Calculated properties

Task: estimate the WC result for the zinc cadmium oxide ZnCdO4 (P21/c) (remark: doubtful: it includes the strain energy of another functional's geometry).
Answer: energy of mixing ΔE_mix (reference states: ZnO2 and CdO2, both in space group Pa-3) 26.35 meV/atom

Task: estimate the optB88-vdW result for the tantalum tungsten nitride Ta3W5N8 (C2/m).
Answer: electronic DOS in a window of about ±0.4 eV centered on the Fermi energy 0.397 states/eV per atom

Q: What does DFT-LDA give for intermetallic Ti3Ir2Pt (P4/mmm) (+2.4% equibiaxial strain in (001), other strain components zero)?
A: The electronic DOS in a window of about ±0.2 eV centered on the Fermi energy is 1.104 states/eV per atom, the energy difference ΔE with respect to the unstrained lattice is 27.69 meV/atom and the half-trace of the in-plane stress tensor (compression negative) is 11.48 GPa.

Q: What does DFT-LDA give for InAl3SbAs3 (P3m1)?
A: The mean atomic volume is 24.9 Å^3/atom.

Q: What does HSE06 hybrid DFT give for the magnesium lead tin selenide MgPb3Sn2Se6 (P3m1)?
A: The theoretical E_gap is 0.33 eV.

Task: estimate the r2SCAN meta-GGA result for the nickel tungsten selenide NiWSe4 (P2/c).
Answer: mean atomic volume 19.2 Å^3/atom

Q: What does r2SCAN meta-GGA give for Sr2CdO2Br2 (C2/m)?
A: The lowest zone-centre optic mode frequency (negative when imaginary) is 61.43 cm⁻¹, the ε∞ (isotropic average) is 3.567 and the orientationally averaged refractive index in the long-wavelength limit is 1.889.

Q: What does MS2 give for HfZr2N3 (P-6m2)?
A: The mean atomic volume is 11.8 Å^3/atom.

Task: estimate the HSE06 hybrid DFT result for intermetallic TiW6 (R-3m).
Answer: electronic DOS in a window of about ±0.2 eV centered on the Fermi energy 0.328 states/eV per atom, shear modulus (VRH average) 124.2 GPa, polycrystalline Young's modulus (Hill) 326.5 GPa, elastic stiffness c11 462.1 GPa, elastic stiffness c12 205.6 GPa and elastic stiffness c13 222.1 GPa

Q: What does optB88-vdW give for intermetallic CrFe2Pd2 (I4/mmm) (remark: doubtful)?
A: The theoretical E_gap is 0.00 eV.

Task: estimate the r2SCAN meta-GGA result for Mg2STe (P3m1).
Answer: mean atomic volume 27.9 Å^3/atom

Task: estimate the M05-2X result for the barium manganese zinc fluoride BaMnZnF6 (P312).
Answer: maximum spin magnetic moment on a single atom 4.633 Bohr magnetons

Q: What does r2SCAN+D4 give for CdAl2SeTe3 (P1) (-1.5% strain applied along the [010] axis)?
A: The theoretical smallest direct gap is 2.183 eV.

Q: What does DFT (PBEsol) give for Ag2HgGeTe4 (I-42m) (remark: without LO-TO splitting)?
A: The top zone-centre optical mode is 215 cm⁻¹.

Task: estimate the PET-MAD-S 1.6 (machine-learned potential) result for intermetallic Ir4Cu5Pd (P2/m).
Answer: mean atomic volume 13.2 Å^3/atom

Task: estimate the WC result for intermetallic BaPd2Al (Pmmn) (remark: doubtful: it includes the strain energy of another functional's geometry).
Answer: E_form -0.75 eV atom⁻¹

Task: estimate the HSE06 hybrid DFT result for the lithium strontium zinc fluoride LiSrZnF6 (P312) ((0001) biaxial strain, ε = +1.5%).
Answer: lowest zone-centre optic mode frequency (negative when imaginary) -376.9 cm⁻¹

Task: estimate the PET-OMat-S (machine-learned potential) result for L12 MnNi3 (Pm-3m) (remark: without LO-TO splitting).
Answer: top zone-centre optical mode 287 cm⁻¹

Q: What does r2SCAN meta-GGA give for intermetallic Pt6SnPb5 (R32) ((0001) biaxial strain, ε = -1.5%)?
A: The electronic DOS in a window of about ±0.4 eV centered on the Fermi energy is 0.426 states/eV per atom, the energy difference ΔE with respect to the unstrained lattice is 6.476 meV/atom and the half-trace of the in-plane stress tensor (compression negative) is -3.157 GPa.

Task: estimate the HSE06 hybrid DFT result for BaSrAsI (R3m) (-1.6% biaxial strain in the (11-20) plane).
Answer: lowest zone-centre optic mode frequency (negative when imaginary) 54.11 cm⁻¹

Task: estimate the HSE06 hybrid DFT result for the lanthanum titanium niobium germanide La2TiNbGe2 (P-4m2) ((001) biaxial strain, ε = +1%).
Answer: electronic DOS in a window of about ±0.2 eV centered on the Fermi energy 0.565 states/eV per atom, energy difference ΔE with respect to the unstrained lattice 2.480 meV/atom and half-trace of the in-plane stress tensor (compression negative) 1.609 GPa

Task: estimate the HSE06 hybrid DFT result for intermetallic Hg4LaCd (P4/mmm).
Answer: electronic DOS in a window of about ±0.2 eV centered on the Fermi energy 0.489 states/eV per atom

Task: estimate the HSE03 result for Ga2AlAs3 (I-4m2) (at 1 GPa).
Answer: theoretical smallest direct gap 1.694 eV

Task: estimate the HSE12s result for intermetallic LiZrRhPb (F-43m).
Answer: theoretical E_gap 1.42 eV